spinel tin nitride by AM05 (remark: doubtful) => orientationally averaged effective hole mass (harmonic average) 0.816 m₀
germanium disulfide in I-42d, Bi_{S} defect, on 1 of 20 sublattice sites by AM05 => total spin moment ms of the cell 0.999 Bohr magnetons, largest on-site spin moment 0.513 Bohr magnetons
Nb5Cu intermetallic in P2/m by HISS+SOC => calculated band gap 0.00 eV
Fe5Ga in C2/m, (100) surface, 6.9 Å film by DFT (r2SCAN) => density of states N(E) averaged over approximately EF ± 0.2 eV 0.550 states/eV per atom, spin polarization near EF -29.16 %, largest on-site spin moment 2.993 Bohr magnetons
PtNiCu6 intermetallic in C2/m, Ni_{Pt}⁰ defect, vs. pure elements, 32 atoms/cell by hybrid DFT (HSE06) (remark: doubtful: it includes the strain energy of another functional's geometry) => formation enthalpy 0.80 eV
ZrAuCu intermetallic in P-6m2, (11-20) slab, 13.4-Å-thick slab by r²SCAN+SOC (remark: doubtful: it includes the strain energy of another functional's geometry) => γ_surf 1.98 J/m^2
β-potassium borohydride, (100) slab, 4.6-Å-thick slab by MACE-MPA-0 (machine-learned potential) => γ_surf 0.28 J/m^2
InGa2Al5N8 (indium gallium aluminum nitride) in Pmm2 by DFT (r2SCAN) => a 2.946 angstrom, b-axis lattice constant 8.363 angstrom, cell parameter along the c axis 5.925 angstrom